DFT results

[DFT (r2SCAN)] tetragonal Fe₄Ni₅ (1 0 9) surface [I4/mmm]: γ_surf = 2.32 J m⁻²
[DFT (r2SCAN)] monoclinic Al₃GaN₄ [Pm]: formation energy per atom = -1.39 eV atom⁻¹